Calculated properties

Task: estimate the rev-vdW-DF2//r2SCAN+rVV10 result for the reaction Ru(chd)(CO)3 → C9H7O3Ru* + H* (by C-H scission; Ru(chd)(CO)3 = tricarbonyl(1,3-cyclohexadiene)ruthenium) on bare Ru(0001) (1.01 nm² cell) (remark: not checked against measurements).
Answer: reaction energy (from the separated reactants to the adsorbed products) -3.01 eV

Task: estimate the RPBE//rev-vdW-DF2 result for CHOH(ads) → COH(ads) + H(ads) on the Mo(321) surface (remark: not checked against measurements).
Answer: reaction energy (each species adsorbed separately) -0.74 eV